First-principles data

## Mg2Hf2Pt3 in R-3m, rhombohedral
r²SCAN results
partial DOS of Hf 5d states at E_F per eV and Hf atom: 0.51
partial DOS of Pt 5d states at E_F per eV and Pt atom: 0.12

## CoGe in P63/mmc
r²SCAN results
partial DOS of Co 3d states at E_F per eV and Co atom: 0.76
partial DOS of Ge 4s states at E_F per eV and Ge atom: 0.038
partial DOS of Ge 4p states at E_F per eV and Ge atom: 0.23

## Sc8InGa2 in Immm, orthorhombic
r²SCAN results
partial DOS of Sc 3d states at E_F per eV and Sc atom: 0.67
partial DOS of In 5s states at E_F per eV and In atom: 0.008
partial DOS of In 5p states at E_F per eV and In atom: 0.15
partial DOS of Ga 4s states at E_F per eV and Ga atom: 0.009
partial DOS of Ga 4p states at E_F per eV and Ga atom: 0.14

## Fe2CoAl in P4mm, tetragonal
r²SCAN results
partial DOS of Fe 3d states at E_F per eV and Fe atom: 0.88
partial DOS of Co 3d states at E_F per eV and Co atom: 0.54
partial DOS of Al 3p states at E_F per eV and Al atom: 0.13